{"formula": "CrPd2Ag6", "sg": "No. 12", "xc": "vdW-DF-C09", "density of states within about 0.2 eV of the Fermi level [states/eV per atom]": 0.421, "spin polarisation near the Fermi level [%]": 25.30, "largest spin moment on one atom [μB]": 3.740}
{"formula": "GaAlPAs", "sg": "Pmm2", "xc": "HSE06", "computed band gap [eV]": 1.93}
{"formula": "RuPtAl2", "sg": "Pmmm", "case": "P4/mmm order with 33% unlike pairs", "xc": "RPA@r2SCAN", "energy relative to the P4/mmm order with 67% unlike pairs [meV/atom]": 34.01}
{"formula": "NbPt2Al3", "sg": "No. 123", "xc": "PBEsol", "lowest optical phonon at the zone centre (negative if imaginary) [cm⁻¹]": 53.97}
{"formula": "Co7Sn", "sg": "No. 225", "case": "fixed Rh7Sn cell", "xc": "PBEsol", "net magnetic moment [μB/atom]": 1.47}
{"formula": "Nb4Mn4Ni4Zn3Ga", "sg": "No. 215", "xc": "MACE-MPA-0 (machine-learned potential)", "bulk modulus [GPa]": 152}
{"formula": "LuMn4FeAl7", "sg": "No. 44", "xc": "PBE", "lattice constant a [Å]": 5.021, "lattice constant b [Å]": 8.694, "lattice constant c [Å]": 8.688}
{"formula": "Au4InSn2Sb", "sg": "No. 139", "xc": "PBEsol", "remark": "without LO-TO splitting", "highest zone-center phonon frequency [cm-1]": 144}